With rev-vdW-DF2//r2SCAN+rVV10, we obtain for the reaction [C6H6N]* + Hf(MeCp)2Me2 → Me* + [C6H6N]Hf(MeCp)2Me (Hf(MeCp)2Me2 = dimethylbis(methylcyclopentadienyl)hafnium) at a full inhibitor layer of aniline (bound by aniline + OH* → C6H6N* + H2O; 4.2 per nm²), less one molecule per cell, on amorphous HfO2 with 6.7 OH per 100 Å² of surface (cell footprint 1.19 nm²) (remark: not checked against measurements; from a constrained structure, not a true saddle; one patch of a glass that a learned potential made) a ΔE‡ relative to the separated reactants of 1.15 eV and an activation energy from the adsorbed state of 1.87 eV.

With r2SCAN+rVV10, we obtain for the reaction O-[C3H9Si]* + AlEt3 → O-AlEt2* + [C3H9Si]Et (AlEt3 = triethylaluminium) at a full inhibitor layer of (dimethylamino)trimethylsilane (bound by SiMe3(NMe2) + H* → SiC3H9* + C2H7N; 0.7 per nm²) on methylated a-SiO2 representing SiOCH, with surface densities of 2.8 nm⁻² for Si-CH3 and 1.4 nm⁻² for OH (cell footprint 1.45 nm²) (remark: not checked against measurements; one patch of a glass that a learned potential made; the slab may have a lower form) a ΔE‡ relative to the separated reactants of 0.76 eV, an activation energy from the adsorbed state of 1.59 eV, a ΔE_rxn (separated reactants → adsorbed products) of -1.05 eV and a reaction energy to the fully separated products, referenced to the separated reactants of -0.68 eV.

Calculations on the reaction Si-O + HBr → Si-Br + H-O of one molecule with one Si-O bond in Si32C16O48H32 supercell representing OSG (SiCOH) with one CH2 bridge per three oxygen bridges (for one representative 1.62 Å Si–O bond, attacked Si coordinated by 4 O, leaving O by 2 Si, Si–O–Si angle 136°) with rev-vdW-DF2 on r2SCAN+rVV10 geometries (remark: barely checked against measurements; the glass is a bond-switching model; probably about 0.2 eV too low, to judge by coupled cluster on molecules; the attacked bond doesn't fully break) yield a relative TS energy ΔETS (w.r.t. the gas-phase reactant and guest-free glass) of 1.37 eV and a reaction barrier measured from the molecule's most stable state beside the bond of 0.97 eV.

With rev-vdW-DF2//r2SCAN+rVV10, we obtain for the reaction Ru(tmm)(CO)3 → Ru(tmm)(CO)2* + CO* (Ru(tmm)(CO)3 = tricarbonyl(trimethylenemethane)ruthenium) at a full inhibitor layer of thiophene (bound by thiophene → C4H4S*; 2.5 per nm²) on bare (0001) face of ruthenium (cell footprint 1.57 nm²) (remark: not checked against measurements; an unconfirmed saddle) a ΔE‡ relative to the separated reactants of 0.02 eV, an activation energy from the adsorbed state of 0.72 eV and a ΔE‡ shift of the TS level by the inhibitor (inhibited − uninhibited, best site on each) of 3.35 eV.

Calculations on the reaction AlMe2(OiPr) → AlC4H10O* + CH3* (AlMe2(OiPr) = isopropoxodimethylaluminium) at a full inhibitor layer of acetic acid (bound by AcOH → C2H3O2* + ½ H2; 7.4 per nm²) on bare (110) face of tungsten (cell footprint 1.48 nm²) with optB88-vdW//r2SCAN+rVV10 (remark: not checked against measurements; from a constrained structure, not a true saddle) yield a ΔE‡ relative to the separated reactants of 6.36 eV, an activation energy from the adsorbed state of 7.86 eV and a ΔE‡ shift of the TS level by the inhibitor (inhibited − uninhibited, best site on each) of 8.90 eV.

With optB88-vdW//r2SCAN+rVV10, we obtain for the reaction [C5H7O2]* + Ru(tmm)(CO)3 → [C5H7O2]Ru(tmm)(CO)2* + CO (Ru(tmm)(CO)3 = tricarbonyl(trimethylenemethane)ruthenium) at a full inhibitor layer of acetylacetone (enol) (bound by Hacac + OH* → C5H7O2* + H2O; 2.8 per nm²) on native copper oxide modeled as Cu2O(100) with 5.6 bridging OH nm⁻² (cell footprint 1.43 nm²) (remark: not checked against measurements; an unconfirmed saddle) a ΔE‡ relative to the separated reactants of 1.59 eV and an activation energy from the adsorbed state of 2.15 eV.

With r2SCAN+rVV10, we obtain for the reaction [CHO2]* + MoCl5 → Cl* + [CHO2]MoCl4* at a full inhibitor layer of HCOOH (bound by HCOOH + OH* → CHO2* + H2O; 4.5 per nm²) on amorphous Al2O3 with 7.2 OH per 100 Å² of surface (cell footprint 1.11 nm²) (remark: not checked against measurements; an unconfirmed saddle; one patch of a glass that a learned potential made; the slab has a lower form) a ΔE‡ relative to the separated reactants of -0.11 eV and an activation energy from the adsorbed state of 1.25 eV.

With rev-vdW-DF2//r2SCAN+rVV10, we obtain for the reaction N-H* + Hf(MeCp)2Me(OMe) → N-Hf(MeCp)2(OMe)* + CH4 (Hf(MeCp)2Me(OMe) = methoxo(methyl)bis(methylcyclopentadienyl)hafnium) at a full inhibitor layer of acetic acid (bound by AcOH + NH2* → C2H3O2* + NH3; 4.3 per nm²), less one molecule per cell, on amorphous Si3N4 with 4.3 NH2 and 4.3 NH per nm² (1.16 nm² cell) (remark: not checked against measurements; a spectator ligand has slipped on or left its metal; its edge-sharing tetrahedra may be unusually reactive; one patch of a glass that a learned potential made; the slab has a lower form) a ΔE‡ relative to the separated reactants of 1.26 eV, an activation energy from the adsorbed state of 2.21 eV, a ΔE‡ shift of the TS level by the inhibitor (inhibited − uninhibited, best site on each) of 1.08 eV, a ΔE_rxn (separated reactants → adsorbed products) of -0.78 eV and a reaction energy to the fully separated products, referenced to the separated reactants of -0.79 eV.